1. CH3CH2CH2 on Rh(100): rev-vdW-DF2 d(C_ads–Rh_surf), shortest 2.09 Å, d(H_ads–Rh_surf), shortest 1.89 Å, carbon–hydrogen bond length in the adsorbate 1.16 Å, longest C-C bond length in the adsorbate 1.53 Å